Calculated properties

compound & symmetry & functional & remark & density of states within about 0.2 eV of the Fermi level [states/eV per atom] \\
\hline
In$_3$B$_2$As$_4$Sb & R3m & PBEsol+D3(BJ)-ATM & doubtful & 0.130 \\